According to DFT (r2SCAN), the (11-21) surface of Ga23Ge2As12P11 in P3m1, trigonal has an E_surf of 0.96 J/m².
At the r2SCAN+rVV10 level, the (102) surface of Cu2GaBTe4 in I-42m shows an E_surf of 0.47 J/m².
At the DFT (r2SCAN) level, the (001) surface of Ca2NiHfO6 in P21/c (no spin) (remark: may be polar) shows an E_surf of 1.74 J/m².
At the DFT (r2SCAN) level, the (001) surface of Hf4TaN5 in I4/m, tetragonal shows an E_surf of 1.56 J/m².
At the DFT (r2SCAN) level, the (101) surface of Zn2Ga2S5 in P1, triclinic shows an E_surf of 0.53 J/m².
At the DFT (PBEsol) level, the (110) surface of Ti13Pt19N6 in Pm-3m, cubic shows an E_surf of 2.29 J/m².
At the DFT (r2SCAN) level, the (011) surface of AgTiO2F in Ima2, orthorhombic shows an E_surf of 0.83 J/m².
At the DFT (r2SCAN) level, the (0001) surface of Ta2CSe in P3m1 shows an E_surf of 0.05 J/m².
According to DFT (r2SCAN), the (001) surface of CaY6TcSi8O28 in P1 (remark: may be polar) has an E_surf of 1.14 J/m².
At the DFT (r2SCAN) level, the (001) surface of KBaScWO6 in P42/mmc, tetragonal shows an E_surf of 1.11 J/m².
At the r2SCAN+rVV10 level, the (211) surface of Mg3HgSe4 in Pm-3m, cubic shows an E_surf of 0.62 J/m².
According to DFT (r2SCAN), the (20-1) surface of Y3BiO3 in C2/m, monoclinic has an E_surf of 1.00 J/m².
At the DFT (r2SCAN) level, the (100) surface of Cs4Ta3VN8 in P-4, tetragonal (remark: may be polar) shows an E_surf of 1.41 J/m².
According to DFT (r2SCAN), the (102) surface of Zr4O5N2 in Amm2 has an E_surf of 1.09 J/m².
At the DFT (r2SCAN) level, the (100) surface of Mg15PdHf16N32 in I-4m2 shows an E_surf of 1.53 J/m².
At the DFT (r2SCAN) level, the (210) surface of TaPt2 in Pnma, orthorhombic shows an E_surf of 2.26 J/m².